Computed values

half-Heusler TiCoAs (F-43m) (+1.5% shear strain between [001] and [110]) was studied in GGA-PBEsol, where its lowest zone-center optical phonon frequency (negative if imaginary) equals 255.1 cm⁻¹.

RuNiGeSi (No. 6) was studied in MACE-MPA-0 (machine-learned potential), where its lowest zone-center optical phonon frequency (negative if imaginary) equals 108.5 cm⁻¹.

NaLaZr2O6 (No. 44) (+2% uniaxial deformation along [010], cell otherwise fixed) was studied in GGA-PBEsol, where its lowest zone-center optical phonon frequency (negative if imaginary) equals -37.43 cm⁻¹, its direction-averaged optical dielectric constant equals 4.835 and its direction-averaged n(0) equals 2.199.

hcp copper (No. 194) was studied in GFN1-xTB (tight binding), where its lowest zone-center optical phonon frequency (negative if imaginary) equals 66.35 cm⁻¹.

Hg3ZnTe4 (P-4m2) was studied in r²SCAN, where its lowest zone-center optical phonon frequency (negative if imaginary) equals 20.84 cm⁻¹.

ScAl3C3 (No. 187) was studied in r²SCAN, where its lowest zone-center optical phonon frequency (negative if imaginary) equals 109.0 cm⁻¹.

ThRu2Ga2 (I4/mmm) was studied in GGA-PBEsol, where its lowest zone-center optical phonon frequency (negative if imaginary) equals 63.54 cm⁻¹.

A sheet of ZrSnS4 (+2% uniaxial strain in its plane, at right angles to a shortest lattice vector) was studied in MACE-MPA-0 (machine-learned potential), where its lowest zone-center optical phonon frequency (negative if imaginary) equals 47.37 cm⁻¹.

Within GGA-PBEsol, cooperite (platinum(II) sulfide) is found to have a lowest zone-center optical phonon frequency (negative if imaginary) of 107.3 cm⁻¹.

In2GaSb3 (No. 44) was studied in PET-OMat-S (machine-learned potential), where its lowest zone-center optical phonon frequency (negative if imaginary) equals 36.20 cm⁻¹.

CuAl (P-6m2) (-2.25% uniaxial strain along [0001]) was studied in GGA-PBE, where its lowest zone-center optical phonon frequency (negative if imaginary) equals 183.7 cm⁻¹.

MoOS (No. 216) (under +5.4% shear between [001] and [110]) was studied in PET-OMat-S (machine-learned potential), where its lowest zone-center optical phonon frequency (negative if imaginary) equals 289.6 cm⁻¹.

Within GGA-PBEsol, InGaN2 (P3m1) (-1.5% uniaxial strain along [11-20], other dimensions held) is found to have a lowest zone-center optical phonon frequency (negative if imaginary) of 103.0 cm⁻¹.

Within DFT-LDA, Ruddlesden-Popper Ba2ZrS4 (under biaxial strain of -0.5% in the (001) plane) is found to have a lowest zone-center optical phonon frequency (negative if imaginary) of -73.96 cm⁻¹.

CuAu-ordered In0.5Ga0.5P (No. 115) was studied in PET-OMAD-S (machine-learned potential), where its lowest zone-center optical phonon frequency (negative if imaginary) equals 71.26 cm⁻¹.

LuAlSi2O7 (C2/c) was studied in SevenNet-l3i5 (machine-learned potential), where its lowest zone-center optical phonon frequency (negative if imaginary) equals -162.3 cm⁻¹.

Within PET-MAD-S 1.6 (machine-learned potential), GaAlBN3 (No. 156) (at 2.5 GPa) is found to have a lowest zone-center optical phonon frequency (negative if imaginary) of 149.7 cm⁻¹.

Within PET-OMAD-S (machine-learned potential), TiNbMo2 (No. 10) is found to have a lowest zone-center optical phonon frequency (negative if imaginary) of 155.8 cm⁻¹.

Mg3Mn (Pm-3m) was studied in PET-OMat-S (machine-learned potential), where its lowest zone-center optical phonon frequency (negative if imaginary) equals 157.2 cm⁻¹.

Within MACE-MPA-0 (machine-learned potential), Mg4Ni3 (No. 12) is found to have a lowest zone-center optical phonon frequency (negative if imaginary) of 28.96 cm⁻¹.

ordered In0.25Ga0.75As0.75Sb0.25 (No. 38) was studied in GGA-PBEsol, where its lowest zone-center optical phonon frequency (negative if imaginary) equals 43.46 cm⁻¹.

Within GGA-PBEsol, In3AsSb2 (No. 119) (under biaxial strain of +1.5% in the (001) plane) is found to have a lowest zone-center optical phonon frequency (negative if imaginary) of 36.18 cm⁻¹.

ordered Cs0.5Rb0.5 (No. 123) was studied in GGA-PBE, where its lowest zone-center optical phonon frequency (negative if imaginary) equals 37.17 cm⁻¹.

Within GGA-PBEsol, ordered Si0.5Ge0.5 (No. 160) (under biaxial strain of +2.4% in the (0001) plane) is found to have a lowest zone-center optical phonon frequency (negative if imaginary) of 88.14 cm⁻¹.

YSc2In2N5 (No. 71) (under biaxial strain of -0.8% in the (001) plane) was studied in GGA-PBE, where its lowest zone-center optical phonon frequency (negative if imaginary) equals 94.11 cm⁻¹.

Within MACE-MPA-0 (machine-learned potential), ordered CdS0.5Se0.5 (No. 115) (at the lattice parameters of Hg2SSe) is found to have a lowest zone-center optical phonon frequency (negative if imaginary) of 45.67 cm⁻¹.

anti-CdCl2-type caesium oxide (No. 166) was studied in DFT-LDA, where its lowest zone-center optical phonon frequency (negative if imaginary) equals 54.31 cm⁻¹.

Within SevenNet-0+D3(BJ) (machine-learned potential), HfSn2SiO8 (No. 12) is found to have a lowest zone-center optical phonon frequency (negative if imaginary) of 96.06 cm⁻¹.

Within GGA-PBE, calcium nitride hydride (No. 164) is found to have a lowest zone-center optical phonon frequency (negative if imaginary) of 172.7 cm⁻¹.

Within DFT-LDA, ordered Cd0.5Zn0.5O (No. 160) (under biaxial strain of +3% in the (10-10) plane) is found to have a lowest zone-center optical phonon frequency (negative if imaginary) of 60.01 cm⁻¹.

wurtzite ZnO (P63mc) (+3% biaxial strain in the (0001) plane) was studied in Tersoff (force field), where its lowest zone-center optical phonon frequency (negative if imaginary) equals 150.7 cm⁻¹.

L10 AuCu was studied in rev-vdW-DF2, where its lowest zone-center optical phonon frequency (negative if imaginary) equals 145.3 cm⁻¹.